Calculated properties

We ran transition-state theory on HSE06-D3(BJ)//r2SCAN+rVV10 with a CCSD(T) cluster correction on the reaction O-Sn(NMe2)3* + H2S → O-Sn(NMe2)2(SH)* + HNMe2 (co-reactant's ligand exchange; following O-H* + Sn(NMe2)4 → O-Sn(NMe2)3* + HNMe2; the grafted Sn is bonded to one O of the surface) on low-cristobalite SiO₂(101) carrying 4.9 single (Q³) SiOH groups per 100 Å² (periodic cell with a 1.63 nm² cross section) (remark: r2SCAN+rVV10 missed its lab check on barriers) and found that its log10 of the reaction rate per free site (s⁻¹) from the gas phase at 1 Torr and 100 °C is 2.9, its log10 of the reaction rate per free site (s⁻¹) from the gas phase at 1 Torr and 200 °C is 2.5, its log10 of the reaction rate per free site (s⁻¹) from the gas phase at 1 Torr and 300 °C is 2.3 and its log10 of the reaction rate per free site (s⁻¹) from the gas phase at 1 Torr and 400 °C is 2.2.
We ran transition-state theory on rev-vdW-DF2//r2SCAN+rVV10 on the reaction O-AlMeCl* + O3 → O-AlCl(CH2-OOOH)* (oxidant's insertion; following O-H* + AlMe2Cl → O-AlMeCl* + CH4; the grafted Al is bonded to one O and two OH of the surface) on hydroxylated α-Al2O3(0001), with 15.3 bridging OH per nm² (1.37 nm² cell) (remark: not checked against measurements; a barrierless path may exist; one determinant describes ozone poorly) and found that its log10 of the reaction rate per free site in s⁻¹ from the gas at 1 Torr and 100 °C is 1.6, its log10 of the reaction rate per free site in s⁻¹ from the gas at 1 Torr and 200 °C is 1.7, its log10 of the reaction rate per free site in s⁻¹ from the gas at 1 Torr and 300 °C is 1.7, its log10 of the reaction rate per free site in s⁻¹ from the gas at 1 Torr and 400 °C is 1.8, its log10 of the rate constant in s⁻¹ from the adsorbed state at 100 °C is 6.9 and its log10 of the rate constant in s⁻¹ from the adsorbed state at 200 °C is 8.1.